Calculated properties

When Ba2TiPbO6 (Fm-3m) is calculated with DFT-HSE06 (remark: doubtful: it includes the strain energy of another functional's geometry), the energy of formation is -2.45 eV per atom.
We ran SevenNet-l3i5 (machine-learned potential) on Sn3Ge4S3Se4 (R3m) and found that its volume is 24.6 Å³ per atom.
We ran PET-OMat-S (machine-learned potential) on AgCuF6 (silver copper fluoride) (P312) (strained +3.6% in shear between [11-20] and [1-100]) (remark: without LO-TO splitting) and found that its top optical phonon is 475 cm⁻¹.
When SnGe (tin germanide) (P-3m1) (under 2 GPa) is calculated with DFT-r2SCAN, the computed band gap is 0.00 eV.
We ran DFT-r2SCAN on intermetallic Ta3W6NbMo2 (Immm) (remark: without LO-TO splitting) and found that its top optical phonon is 260 cm⁻¹.
We ran DFT-HSE06 on Zr2NbN3 (zirconium niobium nitride) (Immm) and found that its computed band gap is 0.00 eV.
When CsSnH2Br (Cm) is calculated with DFT-r2SCAN, the computed smallest direct gap is 2.606 eV.
When K2In2Si3GeO12 (P1) is calculated with DFT-r2SCAN, the volume is 12.6 Å³ per atom.
When MgZn2CdS2Se2 (Pm) is calculated with DFT-r2SCAN, the energy of formation is -1.02 eV per atom.
We ran DFT-r2SCAN on Zr3RhSi3Ge2 (P-62m) and found that its energy of formation is -0.55 eV per atom.
When Zr3HfO8 (zirconium hafnium oxide) (I-42m) is calculated with DFT-r2SCAN (remark: without LO-TO splitting), the top optical phonon is 709 cm⁻¹.
When NiAs-type magnesium telluride (P6_3/mmc) (strained +3% in shear between [1-100] and [11-20]) is calculated with r²SCAN+D3(BJ)-ATM, the lowest optical phonon at the zone centre (negative if imaginary) is 94.71 cm⁻¹, the mean electronic relative permittivity is 7.598 and the long-wavelength refractive index (mean over directions) is 2.756.
We ran DFT-PBEsol on Zn3V2O8 (P-1) (at 5 GPa) (remark: without LO-TO splitting) and found that its top optical phonon is 901 cm⁻¹.
We ran r²SCAN-L on Ge3TeSe8 (R-3m) (remark: doubtful: it includes the strain energy of another functional's geometry) and found that its energy of formation is -0.08 eV per atom.
We ran DFT-PBEsol on GdSiO (C2/m) (uniaxial strain ∥ [11-20]: -2%) and found that its volume is 17.2 Å³ per atom.
We ran SCAN on BaRuP (P4/nmm) (on the lattice of SrRuP) and found that its density of states within about 0.2 eV of the Fermi level is 0.697 states/eV per atom.